First-principles data

ωB97M-V//ωB97X-D3(BJ) run on fragmentation pathway [PtOBr]⁺ → PtO + [Br]⁺ (gas phase) (remark: not checked against measurements) finished: E_diss at 0 K = 4.25 eV
r2SCAN run on GB diffusion of Ni in fcc Ag, Σ9 (221)[1-10] symmetric tilt boundary (remark: this method missed its lab check; may depend on the cell's width) finished: E_seg relative to the most stable bulk Ag site (negative = bound) = -0.05 eV
r2SCAN run on ruthenium metal (P6_3/mmc, #194), C_i, periodic simulation cell of 96 sites finished: partial charge on carbon from Bader analysis = -0.84 e, shortest carbon-ruthenium distance = 2.00 angstrom, C coordination number (CN) = 6, trace of the relaxation volume tensor = 8.0 Å³, minimum elastic dipole eigenvalue P_min = 16.3 eV, second principal value P_2 of the elastic dipole tensor = 16.3 eV
ωB97M-V without VV10//ωB97X-D3(BJ) run on gaseous GeMe3(StBu), name: (tert-butanethiolato)trimethylgermane (remark: not checked against measurements) finished: mean electronic polarisability at zero frequency = 21.1 Å³